Simulation summary

crystal & space group & case & functional & remark & result \\
\hline
wurtzite aluminum nitride & No. 186 & (Li$_\text{Al}$ + Si$_\text{Al}$) complex, charge 0, spin 1/2, about C1 symmetry, nucleus: Al with 4 N at 1.86 to 1.92 Å, 1.88 Å from the atom with the most spin & HSE06 & - & quadrupole coupling eQVzz/h of ²⁷Al -4.59 MHz; field-gradient asymmetry η 0.54; net spin on the atom (in its Voronoi cell) -0.001 electrons; net s spin on the atom (in its PAW sphere) -0.003 electrons; net p spin on the atom (in its PAW sphere) -0.005 electrons; net d spin on the atom (in its PAW sphere) 0.004 electrons \\
sapphire (aluminium oxide) & - & Nb$_\text{Al}$ center, charge +1, spin 1/2, about C1 symmetry, nucleus: Al with 6 O at 1.84 to 1.98 Å, 3.29 Å from the atom with the most spin & r2SCAN on HSE06 geometries & - & quadrupole coupling eQVzz/h of ²⁷Al 2.23 MHz; net spin on the atom (in its Voronoi cell) 0.005 electrons \\
m-zirconium oxide & - & (Al$_\text{Zr}$ + Cl$_\text{O}$) complex, charge +1, spin 1/2, on the O site with 3 Zr at a mean 2.09 Å, about C1 symmetry, nucleus: Al with 5 O at 1.81 to 2.04 Å and 1 Cl at 2.31 Å, part of the defect, 3.16 Å from the atom with the most spin & r2SCAN on HSE06 geometries & this charge is never the stable one & quadrupole coupling eQVzz/h of ²⁷Al -4.01 MHz; net spin on the atom (in its Voronoi cell) -0.001 electrons \\
hafnium orthosilicate (HfSiO$_4$) & No. 141 & (Al$_\text{Si}$ + F$_\text{O}$) complex, charge +1, spin 1/2, about C1 symmetry, nucleus: Al with 3 O at 1.68 to 1.79 Å and 1 F at 1.73 Å, part of the defect, 1.79 Å from the atom with the most spin & HSE06 & - & quadrupole coupling eQVzz/h of ²⁷Al -21.1 MHz; field-gradient asymmetry η 0.36; net spin on the atom (in its Voronoi cell) -0.003 electrons; net s spin on the atom (in its PAW sphere) -0.003 electrons; net p spin on the atom (in its PAW sphere) -0.005 electrons; net d spin on the atom (in its PAW sphere) 0.001 electrons \\
4H-silicon carbide & - & (Al$_\text{Si}$ + Mg$_\text{Si}$) complex, 4H polytype, charge -1, spin 1, on the hexagonal site of Si and the quasi-cubic site of Si, about Cs symmetry, nucleus: Al with 4 C at 1.96 to 1.99 Å, part of the defect, 1.96 Å from the atom with the most spin & HSE06 & - & quadrupole coupling eQVzz/h of ²⁷Al 4.58 MHz; field-gradient asymmetry η 0.12; net spin on the atom (in its Voronoi cell) 0.011 electrons; net s spin on the atom (in its PAW sphere) -0.003 electrons; net p spin on the atom (in its PAW sphere) 0.002 electrons; net d spin on the atom (in its PAW sphere) 0.008 electrons \\
bixbyite In2O3 & Ia-3 & Al on In's site next to N on O's site, charge +2, spin 1/2, on the In site with 6 O at a mean 2.19 Å, about C1 symmetry, nucleus: Al with 4 O at 1.85 to 1.96 Å and 1 N at 1.91 Å, part of the defect, 1.91 Å from the atom with the most spin & HSE06 & - & quadrupole coupling eQVzz/h of ²⁷Al -5.27 MHz; field-gradient asymmetry η 0.62; net spin on the atom (in its Voronoi cell) 0.001 electrons; net s spin on the atom (in its PAW sphere) -0.002 electrons; net p spin on the atom (in its PAW sphere) -0.002 electrons; net d spin on the atom (in its PAW sphere) 0.002 electrons \\